{"compound": "niobium carbide", "space_group": "Fm3̄m, no. 225", "system": "solute Sb atoms, rich limits from the elemental reference phases or the onset of spontaneous vacancy formation, neglecting secondary compound phases", "method": "optB86b-vdW on r2SCAN geometries", "remark": "the same calculation in r2SCAN missed its lab check; this route is in doubt", "equilibrium activation energy of diffusion by Nb vacancies, from its most stable site (Nb-rich) [eV]": 8.32, "equilibrium activation energy of diffusion by C vacancies, from its most stable site (Nb-rich) [eV]": 5.22, "equilibrium activation energy of diffusion by Nb vacancies, from its most stable site (C-rich) [eV]": 8.20, "equilibrium activation energy of diffusion by C vacancies, from its most stable site (C-rich) [eV]": 5.60}